1. H₃C–Si(O)(O)–Si–NH₂ surface dimer under −1.5% strain: r2SCAN ΔSCF with a full core hole Si 2p chemical shift for the right-hand atom 0.75 eV
2. Eu₂H₂S (P3̄m1): DFT-r2SCAN atomic volume 18.9 Å³/atom